{"compound": "beta-gallia", "space_group": "C2/m", "system": "V_O–Ca_Ga, charge +1, on the Ga site with 4 O at 1.84 to 1.87 Å, the O site with 3 Ga at 1.84 to 1.94 Å and the Ga site with 6 O at 1.94 to 2.07 Å, atom: Ga with 5 O at 1.83 to 2.31 Å, part of the defect", "method": "r2SCAN ΔSCF", "remark": "such values missed their lab check, which had only other elements", "Ga 2p XPS chemical shift vs. the mean of all gallium sites in the defect-free crystal [eV]": 1.00, "initial-state contribution to the Ga 2p core-level shift relative to the average over Ga sites in the perfect crystal [eV]": 1.11, "screening contribution to the Ga 2p binding-energy shift vs. the gallium site average in the pristine crystal [eV]": -0.11}
{"compound": "a-In-Ga-O (cation ratio In:Ga = 1:2)", "system": "Ga atom (with a share of the trapped electrons; neighbours O at 1.84, 1.92 and 1.99 Å; nearest metal In at 2.58 Å; 4.33 Å from the defect) at interstitial H (charge -1; as a hydroxyl; nearest metals Ga at 2.4 Å, In at 2.7 Å, Ga at 2.8 Å, Ga at 3.1 Å and Ga at 3.2 Å)", "method": "LAK ΔSCF on r2SCAN geometries", "remark": "not checked against measurements; a learned potential made the glass; metals trap two of the electrons, and in HSE06 such forms are almost never as stable as charge +1; includes a lasting rearrangement of the glass; without the cell's charged background, about 0.2 eV higher per unit of positive charge", "Ga 2p BE shift vs. mean Ga BE of the defect-free film [eV]": -0.87}
{"compound": "a-Ga-Zn-O (cation ratio Ga:Zn = 2:1)", "system": "Ga atom (with a share of the trapped electrons; neighbours O at 1.84, 1.85 and 1.95 Å; nearest metal Ga at 2.43 Å; 1.62 Å from the defect) at an O vacancy (charge 0; the missing O was bonded to 2 Ga and 2 Zn; nearest metals Ga at 1.6 Å, Ga at 1.8 Å, Zn at 2.5 Å, Zn at 2.6 Å and Zn at 2.8 Å)", "method": "r2SCAN ΔSCF", "remark": "not checked against measurements; a learned potential made the glass", "Ga 2p BE shift vs. mean Ga BE of the defect-free film [eV]": -0.66}
{"compound": "amorphous In-Ga oxide (In:Ga = 2:1)", "system": "Ga atom (neighbours O at 1.86, 1.86 and 1.88 Å; H at 1.56 Å; nearest metal Ga at 3.04 Å; 1.56 Å from the defect) at an O vacancy with one H 2.8 Å away (charge -1; as H on metal; the missing O was bonded to 2 In and 2 Ga; the metals nearest to the vacant site are In at 1.8 Å, Ga at 1.9 Å, In at 2.2 Å, Ga at 2.5 Å and Ga at 3.6 Å)", "method": "r2SCAN ΔSCF", "remark": "not checked against measurements; a learned potential made the glass; metals trap two of the electrons, and in HSE06 such forms are almost never as stable as charge +1; includes a lasting rearrangement of the glass; without the cell's charged background, about 0.2 eV higher per unit of positive charge", "Ga 2p BE shift vs. mean Ga BE of the defect-free film [eV]": -0.35}
{"compound": "a-Ga-Zn-O (cation ratio Ga:Zn = 5:1)", "system": "Ga atom (neighbours O at 1.92, 1.98, 2.00, 2.01 and 2.06 Å; H at 1.64 Å; nearest metal Ga at 2.74 Å; 1.64 Å from the defect) at interstitial H (charge -1; as H on metal; nearest metals Ga at 1.6 Å, Ga at 1.7 Å, Ga at 2.8 Å, Ga at 3.0 Å and Ga at 3.1 Å)", "method": "HSE06 ΔSCF on r2SCAN geometries", "remark": "not checked against measurements; a learned potential made the glass; usually not the lowest form at this charge; without the cell's charged background, about 0.2 eV higher per unit of positive charge", "Ga 2p BE shift vs. mean Ga BE of the defect-free film [eV]": -0.58}
{"compound": "a-Ga-Zn-O (cation ratio Ga:Zn = 1:1)", "system": "Ga atom (neighbours O at 1.79, 1.83, 1.90 and 1.93 Å; nearest metal Ga at 2.91 Å), pristine structure from quench run 4", "method": "r2SCAN ΔSCF", "remark": "not checked against measurements; a learned potential made the glass", "Ga 2p BE shift vs. mean Ga BE of the defect-free film [eV]": -0.01}